Simulation summary

low-density non-crystalline InGaZnO4 (mass density 5.24 g/cm³), O atom (bonded to 2 Ga and 1 Zn; 3.46 Å from the defect) at interstitial H (charge +1; as a hydroxyl; nearest metals Ga at 2.4 Å, Ga at 2.5 Å, Ga at 2.5 Å, Ga at 2.6 Å and Zn at 2.8 Å) / DFT-r2SCAN (remark: not checked against measurements; a learned potential made the glass; without the cell's charged background, about 0.2 eV higher per unit of positive charge; with the core hole its sign may differ) / ΔEB(O 1s, initial state) with respect to the pristine-film O average 0.10 eV / O 1s binding energy shift in the initial-state approximation, relative to the same atom without the defect 0.06 eV
(101)-oriented alpha-cristobalite SiO2 with 4.9 Q3 Si-OH surface sites per nm², band of the rock of CH3 bonded to O (2 modes per cell) at the reacting site after the step O-H* + Hf(MeCp)2Me(OMe) → O-Hf(MeCp)2(OMe)* + CH4, 1.6 nm² cell / r2SCAN+rVV10 (remark: such values missed their lab check in r2SCAN+rVV10; the product may have lower forms) / lowest harmonic normal-mode frequency within the band 1170 cm⁻¹ / harmonic wavenumber of the highest mode in the band 1190 cm⁻¹